Simulation summary

Compound & Symmetry & Method & Remark & Calculated least direct gap [eV] \\
\hline
NpZrS4 & C2/m & hybrid DFT (HSE06) & - & 2.37 \\
Ni$_2$InSeS$_2$ & No. 9 & hybrid DFT (HSE06) & - & 1.48 \\
RuNiSr2O6 & I4/m & hybrid DFT (HSE06) & - & 0.62 \\
ErYNCl3 & C2/m & hybrid DFT (HSE06) & 4f levels left out & 3.84 \\